| compound | symmetry | case | theory | result |
|---|---|---|---|---|
| KRb2Bi | F-43m | - | r²SCAN | volume per atom 43.3 Å3/atom |
| IrCo2 | P-3m1 | (11-20) surface, 6.6 Å film | PBE | theoretical band gap E_g 0.00 eV |
| ordered Sc0.25In0.25Al0.5N | P3m1 | neutral vacancy on the aluminum sublattice (VAl) (site 2 of 2), 32-atom host supercell | r²SCAN | average outward displacement of the defect's nearest neighbors 0.321 Å; maximum host-atom displacement 0.352 Å |
| Fe3CoPdNi(010) surface | Amm2 | 7.3 Å thin film | PBEsol | surface energy 2.52 J m⁻² |
| manganese chloride (MnCl2) | Ccce | - | PW91 | theoretical largest energy gap near the Fermi level 2.834 eV; theoretical E_gap (HOMO-LUMO) 2.834 eV |
| SbPbAsO6(11-20) surface | P312 | 7.8 Å thin film | HSE06@PBE | IP 8.33 eV |
| titanium nitride (TiN) | P6_3/mmc | neutral vacancy on the nitrogen sublattice (VN), in the nitrogen-rich limit, using a cell of 36 atoms | PBEsol | ΔE_f 2.79 eV |
| AlNO4(100) surface | P2_1 | 11.6 Å thin film | PBE0@PBE | theoretical smallest valence-to-conduction band gap at the same k-point 4.687 eV |